orthorhombic antipolar HfO2 (space group No. 61, Pbca) containing barium on 3.12% of its cation sites and charge-balancing oxygen vacancies on 1.56% of its O sites, ε_xx = ε_yy = 0% referred to the polar phase's (001) plane, this phase's own lowest-energy orientation, one SQS realization, Hf31BaO63
functional: r2SCAN+rVV10
effective coordination number of Ba: 7.3
mean bond length of Ba: 2.618 Å
effective coordination number of Hf: 6.7
mean bond length of Hf: 2.132 Å
effective coordination number of O: 3.3
mean bond length of O: 2.131 Å